{"formula": "MoReS4", "sg": "P2_1/m", "xc": "rev-vdW-DF2", "formation energy from the elements [eV per atom]": -0.73}
{"formula": "Cu3In2Sb", "sg": "P4/mmm", "xc": "RPA@r2SCAN", "formation energy from the elements [eV per atom]": 0.16}
{"formula": "BeSb2Si", "sg": "Aem2", "xc": "GGA-PBEsol", "formation energy from the elements [eV per atom]": 0.13}
{"formula": "Sc3NbCo4", "sg": "P4/mmm", "xc": "SevenNet-0 (machine-learned potential)", "formation energy from the elements [eV per atom]": -0.37}
{"formula": "Mg2GeO4 (magnesium orthogermanate)", "sg": "I-42d", "xc": "MACE-MPA-0 (machine-learned potential)", "formation energy from the elements [eV per atom]": -2.45}
{"formula": "BGaInN4Sc", "sg": "Pm", "xc": "PET-OMat-S (machine-learned potential)", "formation energy from the elements [eV per atom]": -0.57}
{"formula": "Ag2HgS3SeSn", "sg": "Pm", "xc": "r²SCAN", "formation energy from the elements [eV per atom]": -0.22}
{"formula": "RuPt2AgAl4", "sg": "Pmmm", "xc": "mBEEF", "remark": "doubtful: it includes the strain energy of another functional's geometry", "formation energy from the elements [eV per atom]": -0.86}